Computed values

alpha-GaN, F on the N site adjacent to Sc on the Ga site, minimum-energy configuration at every charge state
functional: DD-r2SCAN
remark: not checked against measurements
relaxation volume (charge +2, Fermi level at the valence band top): 10.7 Å³
relaxation volume (charge +2, Fermi level at the conduction band bottom): 22.8 Å³
slope of the formation energy with tensile biaxial strain in the (001) plane (charge +2, Fermi level at the valence band top): -311 meV/%
slope of the formation energy with tensile strain under uniaxial stress along [100] (charge +2, Fermi level at the valence band top, minimum over orientations): -107 meV/%
slope of the formation energy with tensile strain under uniaxial stress along [100] (charge +2, Fermi level at the valence band top, maximum over orientations): -99 meV/%

4H-SiC (P63mc), As on Si's site next to S on C's site, in its lowest form at each charge
functional: HSE06 hybrid DFT
remark: the pair may not be bound; not checked against measurements
relaxation volume (charge +2, Fermi level at the valence band top): 13.2 Å³
relaxation volume (charge +2, Fermi level at the conduction band bottom): 13.9 Å³
slope of the formation energy with tensile biaxial strain in the (001) plane (charge +2, Fermi level at the valence band top): -393 meV/%
slope of the formation energy with tensile strain under uniaxial stress along [100] (charge +2, Fermi level at the valence band top): -156 meV/%